DFT results

zirconium telluride (Zr3Te) (space group P4/mmm, no. 123) was studied in r2SCAN, where its reflectance (450 nm) equals 45 %, its reflectance (550 nm) equals 53 %, its reflectance (633 nm) equals 54 % and its reflectance (650 nm) equals 54 %. Ba2Mg15Zn2 intermetallic (space group R-3m, no. 166) was studied in r2SCAN, where its reflectance (450 nm) equals 77 %, its reflectance (550 nm) equals 77 %, its reflectance (633 nm) equals 78 % and its reflectance (650 nm) equals 78 %.